Computed values

- a 4-layer stack of H-MoTe2 in AbA CaC AbA BaB stacking, sites lettered from the bottom, anions in capitals: r2SCAN+rVV10 (remark: not checked against measurements) layer-resolved CBM weight (layer 1, numbered bottom to top) 12 %, layer-resolved CBM weight (layer 2, numbered bottom to top) 40 %, layer-resolved CBM weight (layer 3, numbered bottom to top) 33 %, layer-resolved CBM weight (layer 4, numbered bottom to top) 14 %
- clean W(110), reaction MeSO3H → CH3O3S* + H* (by C-H scission; MeSO3H = methanesulfonic acid), 1.13 nm² of surface per supercell: optB88-vdW//r2SCAN+rVV10 (remark: not checked against measurements) energy change from isolated reactants to adsorbed products, surface annealed -1.82 eV